First-principles data

With r²SCAN, we obtain for MgAl<sub>2</sub>O<sub>4</sub> [Fd-3m] (spinel, (111)[-1-12] shear, all other stress components relaxed) a linear-elastic shear modulus of 78 GPa.